Computed values

When a surface Zr atom (bonded to 6 O, and to N of the adsorbate; 1.5 Å below the adsorbate-free surface's top heavy atom) beside intact adsorbed NEt3 on hydroxylated m-ZrO2(-111) slab with 4.5 bridge-bonded OH per nm² of surface (at a coverage of 0.75/nm²) is calculated with PBEsol ΔSCF on r2SCAN+rVV10 geometries (remark: its lab check passed, but had no case like this; its calibration, in a metal, may not carry over; less sure for a transition metal in a compound), the Zr 3d5/2 core-level binding energy (CLBE, from the surface's pre-adsorption vacuum level, aligned to one measured peak) is 185.63 eV.